wurtzite GaN (P63mc), Ca on Ga's site next to Mg on Ga's site, charge -1, spin 1/2, about Cs symmetry, nucleus: Ga with 4 N at 1.90 to 1.97 Å, 3.43 Å from the atom with the most spin, mean of 2 alike
functional: DD-PBE0 on HSE06 geometries
CQ(⁶⁹Ga): -12.6 MHz
integrated spin magnetization in the atom's Voronoi volume: -0.001 electrons

beta-gallium oxide, substitutional In impurity at the Ga site neighboring a substitutional Zn impurity at the Ga site, charge 0, spin 1/2, on the Ga site with 4 O at a mean 1.84 Å and the Ga site with 6 O at a mean 2.00 Å, about Cs symmetry, nucleus: Ga with 4 O at 1.83 to 1.87 Å, 4.44 Å from the atom with the most spin, mean of 2 alike
functional: r2SCAN on HSE06 geometries
remark: the sign means little, as η is near 1
CQ(⁶⁹Ga): -14.5 MHz